Computed values

r2SCAN+U gives Mo2NiBaO8 (space group R-3, #148) a hole effective mass mh* in the (001) plane of 4.1 m_e and a m*h,∥c of 21 m_e.

r²SCAN gives BiHf2 (space group C2/m, #12) a Drude plasma frequency of 2.73 eV, a Fermi velocity vF (rms) of 4.14 ×10⁵ m/s, a resistivity–mean free path product (ρλ) of 29.3 ×10⁻¹⁶ Ω m², a plasma frequency along the direction where it is lowest of 2.26 eV, a plasma frequency along the direction where it is highest of 3.05 eV and a ρ0λ along the best axis of 24.1 ×10⁻¹⁶ Ω m².

r²SCAN gives CuSrTeO6 (space group P312, #149) a linear pressure coefficient of Eg of -3.3 meV/GPa, a calculated slope of Eg versus the natural logarithm of volume of 0.31 eV, a calculated dE_g^dir/d ln V of -0.10 eV, a volume scaling exponent of the magnetic moment of 0.30 and a bulk modulus under hydrostatic loading of 94.6 GPa.

r2SCAN+U gives U2BaCs2O7 (space group I4/mmm, #139) a convex hull distance ΔE_hull of 0.0 meV atom⁻¹ and a mass density of 7.13 g cm⁻³.

r2SCAN+rVV10 predicts that (ClO2)SbF6 (space group P2/c) has a hole eff. mass (2° from a) of 7.4 m_e, a hole effective mass along [010] of 21 m_e and a mh* (2° from c*) of 44 m_e.

r2SCAN+rVV10 predicts that NiLa4Te3 (space group Cmmm, #65) has a reflectivity at 450 nm of 26 %, a reflectivity at 550 nm of 29 %, a reflectivity at 633 nm of 32 % and a reflectivity at 650 nm of 32 %.

r²SCAN gives CuIr2La4 (space group C2/m, #12) a real permittivity ε′ at 633 nm of -1.6 and an ε2 at 633 nm of 14.

r2SCAN+U predicts that K2Co3(SO4)3(OH)2·2H2O (space group Cmc2_1, #36) has a magnetic Curie temperature of 11 K, a mean-field transition temperature TMF of 41 K, a paramagnetic Curie–Weiss temperature of -35 K and a spin wave (SW) bandwidth WSW of 8.8 meV.

r²SCAN gives Co2Hf2Mg (space group P4/mbm, #127) a Hf–Co nearest-neighbor distance of 2.64 angstrom and a Mg–Co nearest-neighbor distance of 2.83 angstrom.

r²SCAN predicts that YSc2Ga4 (space group I4/mmm) has a Drude plasma frequency of 4.30 eV, a Fermi velocity vF (rms) of 4.59 ×10⁵ m/s, a resistivity–mean free path product (ρλ) of 13.4 ×10⁻¹⁶ Ω m², a plasma frequency along the direction where it is lowest of 4.14 eV, a plasma frequency along the direction where it is highest of 4.59 eV and a ρ0λ along the best axis of 13.4 ×10⁻¹⁶ Ω m².

r²SCAN gives Co5B16 (space group Pmma, #51) a ρλ along the worst axis of 29.0 ×10⁻¹⁶ Ω m².

r²SCAN predicts that Fe2PSe3 (space group Pm, #6) has a phosphorus electric field gradient (Vzz) of 10.1 ×10²¹ V/m² and a ηQ(P) of 0.44.